First-principles data

* CdI2-type silicon disulfide (space group P3̄m1), 2D sheet, 3-layer stack: rVV10 average electron effective mass 0.29 m_0
* F4 K1 O2 Os1 Rb1 (space group Cm): r2SCAN (remark: doubtful) average electron effective mass 4.88 m_0
* Cl1 Cr1 Cs2 I5 In1 (space group I4mm): r2SCAN (remark: not the ground state) average electron effective mass 0.33 m_0
* K4InBr5 (space group I4/m): PBEsol+D3 average electron effective mass 0.51 m_0
* As1 Ba2 Na3 Sb2 Sr1 (space group Amm2): mBJ average electron effective mass 0.44 m_0
* Cs3TcO4 (space group I-42m): HSE06 average electron effective mass 1.02 m_0
* AlIn3O6 (space group Imm2): HSEsol average electron effective mass 0.25 m_0
* Hf2Zr2S7Se (space group Cm): v2-sregTM (remark: doubtful) average electron effective mass 0.63 m_0
* Hg1 Mg1 Te2 (space group P3m1): r2SCAN average electron effective mass 0.07 m_0
* Cs2 Ge1 I4 (space group I4/mmm): r2SCAN average electron effective mass 0.16 m_0
* Hg1 Po1 Se2 (space group C2/m), 2D sheet, 2-layer stack: HSE06+D3 (remark: doubtful) average electron effective mass 0.35 m_0
* B1 Ga2 N3 (space group Amm2): GLLB-SC average electron effective mass 0.39 m_0
* Ge1 O8 Si1 Sn1 Zr1 (space group Pm): r2SCAN average electron effective mass 0.46 m_0
* Re2SSeTe2 (space group P-1), sheet, 3 layers: optB88-vdW average electron effective mass 1.59 m_0
* Al1 As6 Ga4 In3 Sb2 (space group Cm): HSE06 average electron effective mass 0.05 m_0
* sodium yttrium chloride (space group R3̄): HSE06 (remark: doubtful) average electron effective mass 2.59 m_0
* Al1 In1 S2 (space group Pnma): rev-vdW-DF2 average electron effective mass 0.28 m_0
* BeCd2O3 (space group Cmc21): r2SCAN+D3(BJ)-ATM average electron effective mass 0.25 m_0
* demicheleite-(Cl) (bismuth sulfide chloride): rev-vdW-DF2 average electron effective mass 0.76 m_0
* Na2Li4W3O12 (space group P-1): r2SCAN (remark: doubtful) average electron effective mass 0.95 m_0
* delafossite AgInO2 (space group R-3m): LDA (remark: doubtful: the gap is so narrow that the bands may be inverted) average electron effective mass 0.29 m_0
* Hf3 Se8 Ti1 (space group P2/m): r2SCAN-L (remark: doubtful: the gap is so narrow that the bands may be inverted) average electron effective mass 0.47 m_0
* HfZrS3Se (space group C2/m), sheet, 5 layers: rVV10 average electron effective mass 0.40 m_0
* Bi2 Sb1 Sc1 Te6 (space group Pm), 2D sheet, 1-layer: rVV10 (remark: doubtful) average electron effective mass 0.18 m_0
* Ga4 Ge4 S3 Te1 (space group Pm): r2SCAN+D3(BJ) average electron effective mass 0.16 m_0
* Br2 Cs1 O1 Rb3 (space group Immm): r2SCAN average electron effective mass 0.41 m_0
* As1 Ba1 O6 V1 (space group P312): HLE16 (remark: doubtful) average electron effective mass 1.47 m_0
* H3 Na1 O2 (space group Pbca): r2SCAN+D3(BJ) average electron effective mass 0.50 m_0
* AgBSe2 (space group P-1): r2SCAN+rVV10 average electron effective mass 0.36 m_0
* Be3 S2 Te2 Zn1 (space group Cmm2): PBEsol average electron effective mass 0.32 m_0
* K1 Na1 Pd1 S2 (space group Cmc2₁): r2SCAN+D3(BJ)+SOC average electron effective mass 0.75 m_0
* Hg2 Mg2 Se1 Te3 (space group Pm): PBEsol average electron effective mass 0.07 m_0